Simulation summary

With PBEsol on HSE06 geometries, we obtain for a zirconium-site vacancy next to tungsten substituting for hafnium in ordered Hf0.5Zr0.5O2 (Pc) (polar orthorhombic phase, Hf and Zr in alternate (001) planes, charge -3, spin 1/2, about C1 symmetry, nucleus: Zr with 7 O at 2.03 to 2.26 Å, 3.75 Å from the atom with the most spin) (remark: not checked against measurements; the sign means little, as η is near 1) a quadrupole interaction constant eQV_zz/h for zirconium-91 of 31.9 MHz. Calculations on aluminum substituting for silicon in zircon-type ZrSiO4 (charge +1, spin 1, about C2 symmetry, nucleus: Zr with 8 O at 2.06 to 2.30 Å, 2.22 Å from the atom with the most spin, mean of 2 alike) with hybrid DFT (HSE06) (remark: a lower, rearranged state exists; the sign means little, as η is near 1) yield a quadrupole interaction constant eQV_zz/h for zirconium-91 of -15.3 MHz and a η of 0.98. Calculations on niobium substituting for zirconium in monoclinic zirconia (P21/c) (charge -1, spin 1, about C1 symmetry, nucleus: Zr with 7 O at 2.05 to 2.29 Å, 3.43 Å from the atom with the most spin) with DD-PBE0 on HSE06 geometries (remark: not checked against measurements) yield a quadrupole interaction constant eQV_zz/h for zirconium-91 of -20.4 MHz. With hybrid DFT (HSE06), we obtain for zirconium substituting for hafnium next to titanium substituting for hafnium in baddeleyite-type hafnium oxide (charge +1, spin 1/2, about C1 symmetry, nucleus: Zr with 7 O at 2.03 to 2.24 Å, part of the defect, 2.24 Å from the atom with the most spin) (remark: not checked against measurements) a quadrupole interaction constant eQV_zz/h for zirconium-91 of -36.5 MHz and a η of 0.37.